## rhombohedral Pb5S2Se2Te (R3m)
HSE06 results
theoretical Eg: 0.84 eV

## BaBe2As2 (I4/mmm)
HSE06 results
theoretical Eg: 0.75 eV